- Ca3(BO3)2 (R-3c), neutral Ca vacancy, Ca-rich: r²SCAN ΔE<sub>f</sub> 10.07 eV